monoclinic AlCu [C2/m, No. 12], titanium substitutional on aluminum (Ti_{Al}), Al site, Wyckoff position 2d, β = 125° by RPBE (remark: not checked against measurements) => defect formation energy relative to the lowest-energy Ti site at the Cu-rich limit where a native defect becomes spontaneous 0.30 eV, defect formation energy relative to the lowest-energy Ti site at the Al-rich limit where a native defect becomes spontaneous 0.83 eV, relative formation energy of Ti (most stable site = 0) at chemical potentials midway between the two limits 0.43 eV